Computed values

S at the Σ19 (116)[1-10] symmetric tilt grain boundary in bcc Mo, interstitial, 1.63 solute atoms per nm² | LAK + Landauer transport (remark: the same calculation in r2SCAN missed its lab check on pure metals' clean boundaries; may not be converged) | RA_doped − RA_clean 0.079 fΩ m² | Sharvin-corrected specific resistance 0.976 fΩ m² | R̄ 53.7 % | specific Landauer conductance (per unit area) 0.5506 ×10¹⁵ S/m²